DFT results

Formula, Space group, Case, Method, Remark, Result
Hf3TiO8, P-1, "O vacancy, site 2i at 0.43 0.66 0.92, in the growth that favours it most", r2SCAN with HSE06 band edges, further charges may be stable, defect formation energy of the +2 charge state for EF at the valence band edge -4.97 eV; defect formation energy of the +1 charge state for EF at the valence band edge -1.27 eV; defect formation energy of the 0 charge state for EF at the valence band edge 2.70 eV
tetragonal La₉Ru₄In₅, No. 139, Cu in dilute solid solution, r2SCAN meta-GGA, it replaces Ru, solution enthalpy at the solid solubility limit 0.22 eV; volume change of the host lattice -3.8 Å³ per solute atom
monoclinic HfZrO₄ (hafnium zirconate), No. 7, "F–H defect pair (F_O–Hᵢ), chemically ordered alloy", HSE06 hybrid DFT, -, defect magnetic moment μ in the q = +2 state 0 Bohr magnetons; defect magnetic moment μ in the q = 0 state 0 Bohr magnetons; defect magnetic moment μ in the q = -2 state 0 Bohr magnetons
LaPd₂GaSb, No. 129, random solid solution, r2SCAN meta-GGA, -, formation energy from the elements -0.93 eV per atom
(311) cubic CaMo₂O₄ surface, No. 227, "outermost layer 2 O (out of 3 O), subsurface O and, on the other side, outermost layer O (out of 3 O), subsurface Mo", r2SCAN+U, -, mean E_surf 1.52 J m-2; height of occupied surface states above the valence-band maximum (VBM) 0.57 eV; empty surface state depth below EC 1.19 eV; directionally averaged mean tensile surface stress f 1.2 N/m
(100) monoclinic Ca₃Al₂N₄ surface, No. 15, "outermost layer a half-occupied layer of Ca, subsurface CaN", r2SCAN meta-GGA, -, change in distance of the outermost Ca atoms from the slab midplane on relaxation -0.16 angstrom
rock-salt CaSe, Fm-3m, "interstitial H, in the growth that favours it most", r2SCAN+rVV10 with HSE06 band edges, -, defect formation energy of the +1 charge state for EF at the valence band edge 0.77 eV; defect formation energy of the 0 charge state for EF at the valence band edge 2.68 eV; defect formation energy of the -1 charge state for EF at the valence band edge 4.08 eV
(001) tetragonal DyNi₂Ge₂ surface, No. 139, "outermost layer Dy, subsurface Ge", r2SCAN meta-GGA, -, work function 2.83 eV
(101) tetragonal In₄As₃Te surface, No. 121, "outermost layer a half-occupied layer of As, subsurface In", r2SCAN+rVV10, -, change in distance of the outermost As atoms from the slab midplane on relaxation -0.51 angstrom
trigonal Mo₃SeBr₇, No. 156, -, r2SCAN+U+rVV10, -, shortest Mo–Se bond length 2.59 angstrom; shortest Mo–Br bond length 2.63 angstrom
Li2HfO3, C2/c, "Li vacancy, site 4e at 0 0.92 0.25, in the growth that favours it most", r2SCAN with HSE06 band edges, further charges may be stable, formation energy with the Fermi level at midgap 0.12 eV
(001) monoclinic La₆SiSe₂S₃ surface, No. 12, "outermost layer a half-occupied layer of S, subsurface La and Se", r2SCAN+rVV10, -, specific surface energy 1.25 J m-2